First-principles data

formula	space group	functional	formation energy [eV per atom]	observed
Zr4GeN2	Cmcm	r²SCAN	-1.42	-
HfV2O6	C2/m	HSE	-2.93	-
TlTeS	P1	r2SCAN+rVV10	-0.22	-
tetragonal AuLaCa2F8	I4/mmm	r²SCAN	-3.62	-
monoclinic CsTeSe3	P21/c	r2SCAN+rVV10	-0.57	-
monoclinic Dy14Pb3S24	C2	HSE	-2.00	-
PbPdF4	I4/mcm	optB86b-vdW	-1.87	-
orthorhombic FeAg2SiSe4	Pmn21	r²SCAN	-0.34	-
Cu2NiO4	C2/c	r2SCAN+U	-0.68	-
diamond cubic Si	-	HSE	0.00	-
Li2TiTeO6	P2/c	HSE	-2.03	-
orthorhombic Zr3HfN	Pmn21	r²SCAN	-0.82	-
orthorhombic MoTaTe4	Pmn21	r²SCAN	-0.36	-
tetragonal WTa4	I4/m	GGA-PBEsol	-0.05	-
monoclinic AgGeSiP3	Cm	r2SCANh	-0.09	-
monoclinic Bi5Se5S2	C2/m	r2SCAN+rVV10	-0.37	-
orthorhombic CuSrLi	Pnma	r²SCAN	0.03	-
orthorhombic Na2SiO3	Cmc21	r²SCAN	-2.56	formation enthalpy = -360 kcal/mol (298 K)
Rb2InTe2	P21/c	r2SCAN+rVV10	-0.97	-
antifluorite Li2O	-	HSE	-1.89	formation enthalpy = -597.9 kJ/mol, or -2.066 eV/atom (cubic, 298.15 K)
TlCrAsO6	C2	r2SCAN+U	-1.49	-
perovskite FeCaO3	Pnma	r²SCAN	-2.27	-
orthorhombic NiY2	Pnma	r²SCAN	-0.23	-
monoclinic Sn2Te3	C2/m	r2SCAN+rVV10	-0.10	-